A surface W atom (bonded to H and 10 W, and to 2 C of the adsorbate; 0.1 Å above the adsorbate-free surface's top heavy atom) beside reacted ZnEt2 (split into C2H5Zn (on W) and C2H5 (on W)) on adsorbate-free W(110) (0.88 nm⁻² coverage) was studied in PBEsol ΔSCF on r²SCAN+rVV10 geometries (remark: its lab check passed, but had no case like this; other products may be lower), where its core-level W 4f7/2 binding energy (from the Fermi level, calibrated to one measured line) equals 31.36 eV and its core-level W 4f7/2 binding-energy shift (relative to the substrate's own line) equals -0.03 eV.